Task: estimate the r2SCAN result for Y₂Ba₂Ge₄O₁₃ (C2/c, #15).
Answer: EFG V_zz (Ba) 11.7 ×10²¹ V/m², η of the EFG at Ba 0.91, magnitude of C_Q(Ba) 66.9 MHz, maximum barium nuclear quadrupole resonance (NQR) frequency 37.8 MHz, EFG V_zz (Y) -3.81 ×10²¹ V/m² and η of the EFG at Y 0.81

Q: What does r2SCAN give for Zr₄C₂P (Cmcm, #63)?
A: The EFG V_zz (C) is -0.61 ×10²¹ V/m², the η of the EFG at C is 0.42, the EFG V_zz (P) is -3.32 ×10²¹ V/m² and the η of the EFG at P is 0.98.

Q: What does r2SCAN give for AlAu₃Ca₂ (Fmmm, #69)?
A: The E_form is -0.72 eV per atom.

Task: estimate the r2SCAN+rVV10 result for TaTl₃Se₂S₂ (Fmm2, #42).
Answer: energy above the convex hull 0.0 meV/atom, cohesive energy 4.11 eV per atom, theoretical density 7.20 g/cc and spin-orbit-corrected formation energy per atom -0.679 eV per atom

Task: estimate the r2SCAN result for Ag₃Pd₄Mg₂ (C2/m, #12).
Answer: Pd 4d projected DOS at the Fermi level (states/eV per Pd atom) 0.18 and Ag 4d projected DOS at the Fermi level (states/eV per Ag atom) 0.042

Task: estimate the r2SCAN result for Zr2Pd2InBi (I-42d).
Answer: Pugh ratio (K/G) 2.23, speed of longitudinal sound waves 4.57 km/s, shear wave velocity 2.42 km/s, mean sound speed 2.70 km/s, Debye characteristic temperature 287 K and minimal lattice thermal conductivity (k_min) 0.66 W/m-K

Task: estimate the HSE06 result for orthorhombic NdP₅O₁₄ (remark: 4f levels left out).
Answer: calculated band-gap energy 7.51 eV

Experiment gives Al7Ca6O16F (I-43d) a density of 2732 kg/m³ (X-ray density).
Q: What does r2SCAN give for Al₇Ca₆O₁₆F (I4̄2d, #122)?
A: The theoretical density is 2.74 g/cc.

Task: estimate the r2SCAN result for RhSc₃Y (Pmmn, #59).
Answer: CIELAB lightness L* 76, CIELAB a* (+ red, − green) 0.00, CIELAB b* 8 and colour coordinate C* (CIELAB) 8

Task: estimate the r2SCAN result for CdRbAsF₆ (P312, #149).
Answer: E_form -2.39 eV per atom

Task: estimate the r2SCAN+rVV10 shifted to the HSE06 gap result for C₆H₃OP (Pnma, #62).
Answer: refractive index n along [100] at λ = 589 nm 1.81, real part of the refractive index for E ∥ b at 589 nm 1.84 and real part of the refractive index for E ∥ c at 589 nm 1.71

Task: estimate the r2SCAN result for Ir2ZnB2 (I4/mmm) (remark: metallic, and in good metals electrons carry most of the heat).
Answer: carrier thermal conductivity at 300 K according to the Wiedemann–Franz law 70 W/m-K, Pugh ratio (K/G) 2.00, speed of longitudinal sound waves 5.40 km/s, shear wave velocity 2.96 km/s, mean sound speed 3.30 km/s, Debye characteristic temperature 440 K and minimal lattice thermal conductivity (k_min) 1.3 W/m-K

Task: estimate the r2SCAN result for Ga₄Ir₂La₃ (C2/m, #12).
Answer: calculated E_g^SOC 0.00 eV

Q: What does r2SCAN with spin–orbit coupling give for Mg₅Ca₂Si₈O₂₂F₂ (C2/m, #12)?
A: The VB spin splitting is 0.00 meV, the spin-splitting parameter α of the valence band is 0.00 eV Å, the energy separation of the spin-split conduction bands is 0.00 meV and the spin-splitting coefficient α_CB is 0.00 eV Å.

Task: estimate the r2SCAN result for TlBS₃ (Cc, #9).
Answer: E_form -0.45 eV per atom

Task: estimate the r2SCAN result for Hf2Pd2InBi (I-42d).
Answer: r²SCAN bandgap excluding SOC 0.38 eV

Task: estimate the r2SCAN result for MgHfF6 (R-3).
Answer: first-order pressure coefficient of the electronic gap 491 meV/GPa, calculated band-gap deformation potential dE_g/d ln V -3.67 eV, calculated change in the smallest direct energy gap per unit volumetric strain -3.67 eV and B 7.5 GPa

Task: estimate the r2SCAN result for CrFe2B4 (Immm).
Answer: average interband ε₂ between 800 and 2500 nm 35

Task: estimate the r2SCAN result for AlAg₂Mg₄ (R3̄m, #166).
Answer: CIELAB lightness L* 91, CIELAB a* (+ red, − green) -1, CIELAB b* 1 and colour coordinate C* (CIELAB) 2

Q: What does r2SCAN give for Ca4PdIn (C2/c)?
A: The ρλ along the worst axis is 33.4 ×10⁻¹⁶ Ω m².

Task: estimate the r2SCAN result for Heusler SnHfRu₂ (Fm3̄m, #225).
Answer: modulus of elasticity in shear 122 GPa, tensile modulus 309 GPa, Poisson's ratio σ 0.26, theoretical density 12.6 g/cc, B 218 GPa and universal anisotropic index 0.00

Q: What does r2SCAN give for Zr6CoNi (Amm2)?
A: The EFG V_zz (Co) is 6.36 ×10²¹ V/m², the η of the EFG at Co is 0.10, the magnitude of C_Q(Co) is 64.6 MHz, the maximum cobalt nuclear quadrupole resonance (NQR) frequency is 13.8 MHz, the EFG V_zz (Ni) is 6.17 ×10²¹ V/m² and the η of the EFG at Ni is 0.27.

Task: estimate the r2SCAN result for Cu₄CaBa₂O₈ (Cmmm, #65).
Answer: plasma frequency ω_p 3.18 eV, root mean square (RMS) electron velocity on the Fermi surface 4.77 ×10⁵ m/s, ρλ 24.3 ×10⁻¹⁶ Ω m², lowest free-carrier plasma energy 0.61 eV, largest principal plasma frequency 4.53 eV and resistivity × MFP along the best axis 11.9 ×10⁻¹⁶ Ω m²

Q: What does r2SCAN give for Tl3LaO6 (P21/m)?
A: The electron band mass is 0.20 m_e.